Crystal	Symmetry	Case	Method	Remark	Relaxation volume in charge state +1 with the Fermi level at the valence band maximum [Å3]	Relaxation volume of the defect with charge +1, electron chemical potential at the CBM [Å3]	Gradient of formation energy against tensile biaxial strain, (001) plane, charge +1, p-type limit (EF at VBM) [meV/%]	Lowest slope of formation energy vs. tensile strain among defect orientations, uniaxial stress along [100], charge +1, Fermi level at the valence band maximum [meV/%]	Maximum strain derivative of the defect formation energy over orientations, uniaxial tension along [100], charge state +1, Fermi level at the VBM [meV/%]
α-Al2O3	R-3c	defect pair of an O vacancy defect and a Zn atom occupying an Al lattice site (v_O–Zn_Al), in its lowest form at each charge	DD-r2SCAN	not checked against measurements	5.6	13.6	-81	-59	18